r²SCAN gives interstitial-site C at the 86° asymmetric boundary joining (8 -9 1 5) and (4 -3 -1 -15) grain surfaces in Ru (hcp) (site 2 of 84, sorted from most to least stable with an ML potential, 0.97 solute atoms nm⁻²) a shortest C-Ru distance of 1.98 Å, a Bader charge of the C solute of -0.79 e and a Voronoi volume of the C solute of 9.4 Å³.